Simulation summary

[r2SCAN] CaCl2-type PtO₂, (110)-oriented surface, top layer O, then O and 2 Pt: mean in-plane tensile surface stress = 1.7 N/m